Q: What does DFT (PBE) give for neutral antisite As on the Pd sublattice in tetragonal As$_2$Pd$_2$Sr (I4/mmm) (25-atom cell) (remark: doubtful: the cell's symmetry or starting geometry may have kept it from a lower structure)?
A: The mean radial displacement of the defect's first coordination shell (positive outward) is 0.233 Å and the maximum host-atom displacement is 0.235 Å.

Q: What does rev-vdW-DF2 give for a neutral W vacancy in WMoTe4 (P-6m2) (24-atom cell)?
A: The mean radial displacement of the defect's first coordination shell (positive outward) is -0.074 Å and the maximum host-atom displacement is 0.274 Å.

Q: What does r²SCAN+D3(BJ) give for a neutral vacancy on the S sublattice (next to 3 Mo) in trigonal MoNbS$_2$Se$_2$ (P3m1) (24-atom cell)?
A: The mean radial displacement of the defect's first coordination shell (positive outward) is -0.011 Å and the maximum host-atom displacement is 0.083 Å.

Q: What does PBE+D3(BJ) give for a neutral vacancy on the Ga sublattice (site 7 of 8) in trigonal ordered GaTe$_{0.125}$Se$_{0.875}$ (P3m1) (48-atom cell)?
A: The mean radial displacement of the defect's first coordination shell (positive outward) is -0.623 Å and the maximum host-atom displacement is 1.233 Å.

Task: estimate the DFT (PBE) result for a neutral vacancy on the Ni sublattice in rhombohedral FeNi (R-3m) (32-atom cell).
Answer: mean radial displacement of the defect's first coordination shell (positive outward) -0.023 Å and maximum host-atom displacement 0.039 Å

Task: estimate the DFT-LDA result for a neutral vacancy on the Ba sublattice in tetragonal Ba$_2$CaO$_6$W (I4/m) (30-atom cell).
Answer: mean radial displacement of the defect's first coordination shell (positive outward) 0.087 Å and maximum host-atom displacement 0.294 Å

Task: estimate the DFT-LDA result for neutral antisite Ni on the Pd sublattice in trigonal NiPdSi (P31m) (27-atom cell).
Answer: mean radial displacement of the defect's first coordination shell (positive outward) -0.052 Å and maximum host-atom displacement 0.112 Å

Task: estimate the r²SCAN+D3(BJ) result for a neutral vacancy on the S sublattice in trigonal SSe$_3$TaW (P3m1) (24-atom cell).
Answer: mean radial displacement of the defect's first coordination shell (positive outward) -0.027 Å and maximum host-atom displacement 0.041 Å